DFT (PBEsol) predicts that hexagonal CaCdSn (No. 194) (remark: without LO-TO splitting) has a highest phonon wavenumber at q = 0 (without LO–TO splitting) of 205 1/cm. MACE-MPA-0 (machine-learned potential) gives orthorhombic Cu3Hf2Pt3 (No. 47) (remark: without LO-TO splitting) a highest phonon wavenumber at q = 0 (without LO–TO splitting) of 175 1/cm. PET-MAD-S 1.6 (machine-learned potential) predicts that Mg4Ag3Ge (R-3m) (remark: without LO-TO splitting) has a highest phonon wavenumber at q = 0 (without LO–TO splitting) of 235 1/cm. rVV10 gives triclinic C24H10F24N10Rh2 (No. 2) (remark: without LO-TO splitting) a highest phonon wavenumber at q = 0 (without LO–TO splitting) of 3222 1/cm.